Ba₃Ir₄Cd₄ intermetallic (I-43m) by r2SCAN → magnetization M 0.00 Bohr magnetons per atom
wurtzite MnO (P63mc) by PBE+U → magnetization M 0.00 Bohr magnetons per atom